First-principles data

Task: estimate the r2SCAN+rVV10 result for the reaction C7H18NSi* + H2O → SiMe3(NEt2) + OH* at a full inhibitor layer of (diethylamino)trimethylsilane (bound by SiMe3(NEt2) → SiC7H18N* + ½ H2; 2.0 per nm²) on clean W(110) surface (1.48 nm² of surface per supercell) (remark: this method missed its lab check on layers' densities and losses).
Answer: activation barrier (from the adsorbed state) 0.99 eV, transition-state energy (relative to the separated reactants) 0.67 eV, reaction energy (from the separated reactants to the adsorbed products) -0.81 eV, reaction energy (from the separated reactants to the separated products) 0.07 eV, reaction energy (from the separated reactants to the separated products, with the surface annealed) -0.06 eV and desorption energy of the gaseous product 0.88 eV

Q: What does optB88-vdW//r2SCAN+rVV10 give for the reaction [C6H6N]* + GaCl3 → Cl* + [C6H6N]GaCl2 at a full inhibitor layer of aniline (bound by aniline → C6H6N* + ½ H2; 4.5 per nm²) on clean TiN(100) surface (1.78 nm² of surface per supercell) (remark: not checked against measurements; an unconfirmed saddle; its electronic state is in doubt)?
A: The activation barrier (from the adsorbed state) is 1.58 eV.

Q: What does rev-vdW-DF2//r2SCAN+rVV10 give for the reaction C8H17S* + H* → OctSH at a full inhibitor layer of 1-octanethiol (bound by OctSH + OH* → C8H17S* + H2O; 4.2 per nm²) on amorphous HfO2 with 6.7 OH per nm² (1.19 nm² cell) (remark: r2SCAN+rVV10 missed its lab check on layers' densities and losses; one patch of a glass that a learned potential made)?
A: The activation barrier is 0.58 eV, the reaction energy (to the adsorbed products) is -0.29 eV, the reaction energy (to the separated products) is 1.11 eV and the desorption energy of the gaseous product is 1.41 eV.

Q: What does RPBE//r2SCAN+rVV10 give for the reaction C2H5S* + H2 → C2H6S + H* at a full inhibitor layer of diethyl sulfide (bound by Et2S → C2H5S* + C2H5*; 2.5 per nm²) on bare Ru(0001) (1.57 nm² cell) (remark: r2SCAN+rVV10 missed its lab check on layers' densities and losses; a bond of the adsorbed molecule is much longer than in the gas; the reference surface relaxed to a lower form)?
A: The activation barrier (from the adsorbed state) is 1.24 eV.

Q: What does rev-vdW-DF2//r2SCAN+rVV10 give for the reaction O-H* + Ni(dmap)2 → O-Ni(dmap)* + Hdmap (Ni(dmap)2 = bis(1-dimethylamino-2-propoxo)nickel) at a full inhibitor layer of (dimethylamino)trimethylsilane (bound by SiMe3(NMe2) + H* → SiC3H9* + C2H7N; 2.8 per nm²) on non-crystalline SiO2 with 4.1 surface OH groups per square nanometer (1.45 nm² of surface per supercell) (remark: not checked against measurements; crowded by its periodic images; from a constrained structure, not a true saddle; its electronic state is in doubt; one patch of a glass that a learned potential made; the slab has a lower form)?
A: The activation barrier (from the adsorbed state) is 3.55 eV.

Q: What does r2SCAN+rVV10 give for the reaction MoCl5 → MoCl4* + Cl* on clean Cu(100) surface (1.01 nm² of surface per supercell) (remark: this method missed its lab check on barriers; the saddle may be that of another motion)?
A: The activation barrier (from the adsorbed state) is 0.25 eV and the transition-state energy (relative to the separated reactants) is -4.20 eV.

Q: What does RPBE//r2SCAN+rVV10 give for the reaction C4H12NSi* + H2 → C4H13NSi + H* at a full inhibitor layer of bis(dimethylamino)dimethylsilane (bound by SiMe2(NMe2)2 + H* → SiC4H12N* + C2H7N; 1.9 per nm²) on OH-terminated disordered RuO2 layer on Ru(0001) at 3.8 OH/nm², modelling native ruthenium oxide (1.57 nm² of surface per supercell) (remark: r2SCAN+rVV10 missed its lab check on layers' densities and losses; its electronic state is in doubt; one patch of a glass that a learned potential made; the reference surface relaxed to a lower form)?
A: The activation barrier (from the adsorbed state) is 2.23 eV, the transition-state energy (relative to the separated reactants) is 2.28 eV, the reaction energy (from the separated reactants to the adsorbed products) is 0.46 eV, the reaction energy (from the separated reactants to the separated products) is 0.51 eV, the reaction energy (from the separated reactants to the separated products, with the surface annealed) is 0.22 eV and the desorption energy of the gaseous product is 0.05 eV.

Task: estimate the r2SCAN+rVV10 result for the reaction N-H* + Hf(NEtMe)4 → N-Hf(NEtMe)3* + HNEtMe (Hf(NEtMe)4 = tetrakis(ethylmethylamido)hafnium) on NH2/H-terminated Si(100)-(2×1) (one of each per dimer, all NH2 on the same side of the dimer row) (1.18 nm² of surface per supercell) (remark: this method missed its lab check on barriers; crowded by its periodic images).
Answer: activation barrier (from the adsorbed state) 0.33 eV and transition-state energy (relative to the separated reactants) -0.65 eV